formula & symmetry & case & method & remark & result \\
\hline
YIr₂P₂ & - & (100) slab, ≈8-Å-thick layer with the outermost Ir substituted by Rh, indices in the ordered crystal's lattice basis & HSE & - & calculated VBM–CBM gap 0.0 eV \\
Ga₃AlN₂P₂ & Amm2, no. 38 & neutral point defect Al_Ga (site 2 of 2), 32-atom supercell, elemental reference states & GGA-PBEsol & - & E_f -1.0 eV \\
TaCo₂Al₅ & I4/mmm, no. 139 & - & GGA-PBEsol & - & formation enthalpy -0.5 eV/atom \\
ZrGeO₄ & C2/c, no. 15 & point defect Ir_Ge, 1/4 substitution & vdW-DF-C09 & - & calculated HOMO-LUMO gap 0.034 eV \\
Pt₈Ge & I4/mmm, no. 139 & - & GGA-PBEsol & - & softest optical mode frequency at q = 0 (negative if unstable) 73.65 cm⁻¹ \\
Rb5Cl4I & C2/m & (100) surface, 13.7 Å film & GGA-PBEsol & - & E_surf 0.2 J m-2 \\
Si₄C₃Ge & Pmn2₁, no. 31 & neutral point defect V_Ge, simulation box of 32 atoms & GGA-PBEsol & - & density of electronic states g(E) within roughly 0.4 eV on either side of the Fermi level 0.122 states/eV per atom \\
Sr₂Ag₂Ge & C2/c, no. 15 & (010) face, 11.9 Å thick film & HSEsol & - & density of electronic states g(E) within roughly 0.2 eV on either side of the Fermi level 0.349 states/eV per atom \\
AgIn2SbTe2 & Cmc21 & - & r²SCAN & doubtful: the gap is so narrow that the bands may be inverted & CBM effective mass 0.08 m0 \\
SnIn₂GeP₄ & Fmm2, no. 42 & neutral point defect V_P (site 1 of 2), simulation box of 32 atoms & r²SCAN & - & density of electronic states g(E) within roughly 0.4 eV on either side of the Fermi level 0.139 states/eV per atom \\
BiAsSe & Pnma & (110) surface, 3.5 Å film & mBEEF & doubtful: it includes the strain energy of another functional's geometry & E_surf 0.2 J m-2 \\
Hf₃ZrPd₂ & P4mm, no. 99 & - & r²SCAN & - & formation enthalpy -0.5 eV/atom \\
Cd₃Zn₂Te₅ & I-4m2, no. 119 & - & GGA-PBEsol & without LO-TO splitting & highest phonon wavenumber at q = 0 (without LO–TO splitting) 184 cm⁻¹ \\
NiAgZn4 & C2/m & (100) surface, 4.3 Å film & HSE & - & work function Φ 3.5 eV \\
Ba2PtSi & R3m & - & SevenNet-0 (machine-learned potential) & - & cell volume per atom 37 Å^3/atom \\
ScNb2O6 & P21/c & (001) surface, 5.7 Å film & HSE & - & work function Φ 5.0 eV \\